optB88-vdW//rev-vdW-DF2 gives the reaction HCOOH* → HCO* + OH* on Rh(211) precovered with 1.7 (MeCp) per nm² (1.78 nm² surface supercell) (remark: the same calculation in rev-vdW-DF2 missed its lab check on clean surfaces' barriers; the layer has a lower arrangement that the search missed; any barrier to entering the layer is left out) a saddle-point energy with respect to the gaseous reactant of -0.56 eV.

rev-vdW-DF2 predicts that the reaction Ru(EtCp)2* → Ru(cyclo[C(CH2CH3)CCHCHCH])(EtCp)* + H* on Ru(10-15) precovered with 5.9 NH per nm² (1.69 nm² surface supercell) (remark: this method missed its lab check on clean surfaces' barriers; the layer rearranges into a higher form than its reference, and a lower one may exist; the search may have missed a lower arrangement of the layer; the barrier may be too low, as DFT didn't follow the whole path) has a saddle-point energy with respect to the gaseous reactant of -0.95 eV and a transition-state destabilization relative to the clean surface, both energies referenced to the gas (positive = less stable) of 1.55 eV.

optB88-vdW//rev-vdW-DF2 gives the surface reaction HCOOH(ads) → HCO(ads) + OH(ads) on (CH3)3CN-covered Mo(110) (2.9 (CH3)3CN per nm²) (1.75 nm² surface supercell) (remark: the same calculation in rev-vdW-DF2 missed its lab check on clean surfaces' barriers; any barrier to entering the layer is left out) a saddle-point energy with respect to the gaseous reactant of -1.02 eV.

RPBE//rev-vdW-DF2 predicts that CH3CH2OH* → CH3CHOH* + H* on EtCp-precovered Ir(111) (1.9 EtCp/nm²) (1.61 nm² surface supercell) (remark: any barrier to entering the layer is left out) has a saddle-point energy with respect to the gaseous reactant of 0.70 eV.